Computed values

Formula, Space group, System, lab value, Functional, Remark, Result
LaAlSe₃, R-3c, -, -, PBEsol, -, formation energy -1.33 eV/atom
ScGaO₃, R32, keeping the InGaO₃ lattice, -, revPBE, -, electron band mass 0.38 m_e
Zn₂SeTe, R3m, -, -, r2SCAN, -, average volume per atom 25.6 A^3/atom
YGa₂AlN₄, Pm, under biaxial strain of -2.4% in the (001) plane, -, LDA, -, longest Y bond length in the first coordination shell 2.266 angstrom; (001) out-of-plane strain 2.184 %
SnWO₅, I4mm, P = 20 GPa, -, HSE06, -, computed energy gap 1.57 eV
WNb₂Mo₃Co₇, R3m, under biaxial strain of -0.75% in the (11-20) plane, -, r2SCAN, doubtful, E_strain 1.871 meV/atom; mean in-plane stress σ∥ (positive = tensile) -2.913 GPa
NiCo₂B, Pnma, under biaxial strain of +2.25% in the (001) plane, -, PBEsol, -, computed energy gap 0.00 eV
orthorhombic YCrO₃, -, under biaxial strain of +2% in the (100) plane, "unstrained YCrO3 (orthorhombic perovskite, Pnma): ordered moment 3 μB (for Cr, neutron diffraction)", PBEsol, not the ground state, largest atomic spin magnetic moment 3.000 Bohr magnetons
MgSn₅O₆, Cm, -, -, PBE+D3(BJ), -, lowest optical phonon frequency at Γ (imaginary shown as negative) 41.23 1/cm
Li₆SbBi, P-6m2, -, -, PBE, -, average volume per atom 20.5 A^3/atom
Al₂AsSb, R3m, uniaxially strained by +2% along [11-20], -, LDA, -, E_strain 2.726 meV/atom; uniaxial stress σ (positive in tension) 1.758 GPa
zinc blende AlAs, -, under biaxial strain of -4.5% in the (110) plane, "unstrained AlAs (F-43m): band gap 2.17 eV (300 K, indirect)", GW (G0W0 from LDA), -, computed energy gap 1.05 eV